First-principles data

1. Ca₄NiO₆(101̄1) surface (R3̄c, no. 167), O termination above 2 Ca, from the bulk band edges: HSE06 VBM depth below vacuum 4.9 eV
2. YAgTe₂(001) surface (P4̄2₁m, no. 113), 2 Te termination above Y, from the bulk band edges: r²SCAN+rVV10 VBM depth below vacuum 5.0 eV
3. Co2(TeO3)F2 (Pnma), (010) surface, ending in half a plane of TeO over O, from the bulk band edges: HSE06 VBM depth below vacuum 6.3 eV
4. Ba₂CaO₂F₂(101) surface (I4/mmm, no. 139), CaO termination above F, from the bulk band edges: r²SCAN VBM depth below vacuum 3.9 eV
5. ordered LiTa₀.₁₂₅Nb₀.₈₇₅O₃(101̄0) surface (R3, no. 146), 4 O termination above Li₄TaNb₃O₄, from the bulk band edges: r²SCAN VBM depth below vacuum 7.7 eV
6. erbium orthovanadate(100) surface (I4₁/amd, no. 141), O termination above ErVO₂, from the bulk band edges: HSE06 (remark: 4f levels left out) VBM depth below vacuum 8.8 eV
7. InGa3Sb4 (P-43m), (210) surface, ending in half a plane of InGa over Sb, from the bulk band edges: r²SCAN+rVV10 VBM depth below vacuum 4.6 eV
8. HgCdS2 (Pmn21), (010) surface, ending in HgS over HgS, from the bulk band edges: r²SCAN+rVV10 VBM depth below vacuum 6.0 eV